Within HSE06 hybrid DFT, Ga incorporated on the In sublattice next to F in an interstitial position (Ga<sub>In</sub>–F<sub>i</sub>) in c-diindium trioxide (charge 0, spin 1/2, on the In site with 6 O at a mean 2.18 Å, about C1 symmetry, nucleus: In with 6 O at 2.13 to 2.24 Å, 4.47 Å from the atom with the most spin) (remark: the isotropic part lacks core polarization) is found to have a smallest-magnitude principal value of the ¹¹⁵In hyperfine tensor of -20.6 MHz, a principal ¹¹⁵In hyperfine coupling constant of intermediate magnitude of -27.6 MHz and an A(¹¹⁵In) principal value (largest in magnitude) of -27.9 MHz.